Simulation summary

r2SCAN gives a Ga atom (neighbours O at 1.87, 1.87, 1.89, 2.01 and 2.16 Å; nearest metal Zn at 2.83 Å; 2.48 Å from the defect) at an O vacancy (charge +2; the missing O was bonded to 2 Ga and 1 Zn; nearest metals Ga at 2.5 Å, Zn at 2.7 Å, Ga at 2.7 Å, Ga at 2.9 Å and Ga at 3.1 Å) in amorphous indium gallium zinc oxide with an atomic ratio of In:Ga:Zn = 1:2:1 (remark: not checked against measurements; a learned potential made the glass; without the cell's charged background, about 0.2 eV higher per unit of positive charge; with the core hole its sign may differ) an initial-state Ga 1s binding-energy shift (relative to its element's mean in the defect-free film) of 0.74 eV and an initial-state Ga 1s binding-energy shift (relative to the same atom without the defect) of 0.67 eV. r2SCAN gives a Ga atom (bonded to 5 O; to 4 O without the defect; 2.59 Å from the defect) at interstitial H (charge -1; as a hydroxyl; nearest metals Ga at 2.4 Å, Ga at 2.6 Å, Ga at 2.6 Å, Ga at 2.7 Å and Ga at 2.8 Å) in Ga2O3 (amorphous) (remark: not checked against measurements; a learned potential made the glass; metals trap two of the electrons; includes a lasting rearrangement of the glass; without the cell's charged background, about 0.2 eV higher per unit of positive charge; with the core hole its sign may differ) an initial-state Ga 1s binding-energy shift (relative to its element's mean in the defect-free film) of -0.36 eV and an initial-state Ga 1s binding-energy shift (relative to the same atom without the defect) of -0.31 eV.